{"compound": "Mg_Rh at the Σ3 (112)[11̄0] STGB in CsCl-type RhAl", "system": "Rh substitutional site, 1.4 Å off the boundary plane, 1 solute/0.87 nm²", "method": "DFT-r2SCAN", "remark": "not checked against measurements", "segregation energy from a substitutional site in bulk RhAl (negative if bound) [eV]": -1.13}